Simulation summary

Q: What does PBEsol + transition-state theory with r2SCAN vibrations give for Al<sub>6</sub>Re (Cmcm) (0.2 at.% Re-rich) (remark: the same calculation in r2SCAN missed its lab check on diffusion in compounds; a lower path may exist)?
A: The local Arrhenius slope at 300 °C, as an activation energy, of the net-transport (not tracer) diffusivity of Al in the a direction is 1.75 eV, the log10 of the mass-transport (non-tracer) diffusion coefficient of Al along the a axis in cm²/s at 100 °C is -26.7, the log10 of the mass-transport (non-tracer) diffusion coefficient of Al along the a axis in cm²/s at 300 °C is -18.4 and the log10 of the mass-transport (non-tracer) diffusion coefficient of Al along the a axis in cm²/s at 400 °C is -16.1.